Calculated properties

formula & case & theory & calculated bandgap energy [eV] \\
\hline
InSiTe$_3$ & two-dimensional (2D) nanosheet, biaxial strain ε$_∥$ = +3% & GW (G0W0 from r²SCAN) & 1.9 \\